DFT results

MACE-MPA-0+D3(BJ) (machine-learned potential) predicts that KScSn2O6 (Amm2) has a bulk elastic modulus of 126 GPa.